Calculated properties

Compound  Space group  Theory  Result
Sc2CaSe4  #63  DFT-r2SCAN  electron occupation of the 3d subshell per scandium atom 1.6; electron occupation of the 4p subshell per selenium atom 4.9; centre of gravity of the occupied Se 4p states with respect to the top of the valence band -2.38 eV
AlGaBiSe4  #126  r²SCAN+rVV10 shifted to the HSE06 gap  refractive index in the long-wavelength limit 2.79; high-frequency dielectric constant ε∞ 7.78; RI at 589 nm 3.08; static electronic birefringence 0.118; birefringence (λ = 589 nm) 0.175; Abbe number 7.1
Co5HfP2  #71  DFT-r2SCAN  Hf 5d PDOS at EF (states/eV/Hf atom) 0.21; Co 3d PDOS at EF (states/eV/Co atom) 0.69; P 3p PDOS at EF (states/eV/P atom) 0.075
Ca2GaBiP  P21/m  r²SCAN+rVV10  L* (CIELAB colour) 66; a* 1; CIELAB b* 0.00; colour coordinate C* (CIELAB) 1